{"formula": "(110)-oriented Co1 Fe1 Ni3 surface", "sg": "#107", "case": "6.9-Å-thick slab", "xc": "TM", "E_vac − EF [eV]": 4.74}
{"formula": "(100)-oriented Bi2 Co1 La4 surface", "sg": "#139", "case": "9.9-Å-thick slab", "xc": "GGA-PBEsol", "E_vac − EF [eV]": 2.92}